PBEsol ΔSCF on r2SCAN+rVV10 geometries predicts that a surface Zn atom (bonded to 3 O, and to O of the adsorbate; 1.2 Å below the adsorbate-free surface's top heavy atom; one of 2 alike) beside reacted acetic acid (split into C2H3O2 (on Zn) and H (on F)) on fluorinated wurtzite ZnO(0001), with 5.6 bridging F per nm² (coverage 0.92 per nm²) (remark: its lab check passed, but had no case like this; the slab has an unscreened polarization field; the slab's own field lowers the top's lines by roughly 0.2 eV against the substrate's; other products may be lower) has a core-level Zn 2p3/2 binding-energy shift (relative to the substrate's own line) of 0.04 eV.
RPBE ΔSCF on r2SCAN+rVV10 geometries gives a Zn atom (bonded to 7 Al of the surface) of the adsorbed product of the step ZnEt* → Zn* + Et* (earlier: ZnEt2 dissociates at its bond to Et) on bare Al(111) (coverage 0.91 per nm²) (remark: not checked against measurements; the product may have lower forms) a core-level Zn 2p3/2 binding-energy shift (relative to Zn bonded to 2 C in gaseous ZnEt2, after adding the adsorbate-free surface's work function) of -2.73 eV.